With PBEsol, we obtain for Al4SiO4 [Cmc21] a median energy of optical transitions of 5.508 eV.
With HSE06, we obtain for MgPb2 [Pnma] a near-Fermi-level density of states (DOS, window half-width ≈ 0.4 eV) of 0.417 states/eV per atom.
With HSE06, we obtain for CoPt2Ni9 [P-3m1] (-1% biaxial strain in the (0001) plane) a net magnetization of 0.90 Bohr magnetons per atom.
Calculations on Fe7InN2 [Fm-3m] (+1.5% biaxial strain in the (001) plane) with HSE06 (remark: doubtful) yield a net magnetization of 1.86 Bohr magnetons per atom.
Calculations on CrCu5 [Cm] with PBEsol yield a mean bond length between the Cu site and its 12 nearest neighbours of 2.544 Å.
With SCAN, we obtain for TaAgCu [P4/nmm] a near-Fermi-level density of states (DOS, window half-width ≈ 0.2 eV) of 0.389 states/eV per atom.
With r²SCAN+D3(BJ), we obtain for TiSn2S3Se3 [R3] (-1% uniaxial strain along [11-20]) a volume of 23.6 Å³/atom.
With MS-PBEl, we obtain for InGaNAs [Pmm2] a near-Fermi-level density of states (DOS, window half-width ≈ 0.4 eV) of 0.068 states/eV per atom.
With mTASK, we obtain for La2WO6 [C2/m] (remark: doubtful) a harmonic mean of the directional hole effective masses of 2.605 m₀.
With PET-OMAD-S (machine-learned potential), we obtain for MoCu3 [Fm-3m] a volume of 12.4 Å³/atom.
With PBEsol+DMFT, we obtain for Ta2MoPd9 [P4/mmm] (+3.6% biaxial strain in the (001) plane, other dimensions held) a computed energy gap of 0.00 eV.
With MGGAC, we obtain for Ti5Pb3 [Cmmm] a near-Fermi-level density of states (DOS, window half-width ≈ 0.2 eV) of 1.038 states/eV per atom.
Calculations on ordered FrZn0.5Cd0.5As [P-6m2] (+0.5% biaxial strain parallel to (0001)) with r²SCAN yield a volume of 34.6 Å³/atom.
Calculations on RuCo2NiAl2 [P3m1] (P = 7.5 GPa) with HSE06 yield a net magnetization of 0.50 Bohr magnetons per atom.
Calculations on Au2Ag2Ga [P4/mbm] with r²SCAN yield a ΔHf of -0.03 eV atom⁻¹.
Calculations on C4H10N2S4 [P21/c] with r²SCAN+D3(BJ) yield a softest optical mode frequency at q = 0 (negative if unstable) of 44.38 cm^-1.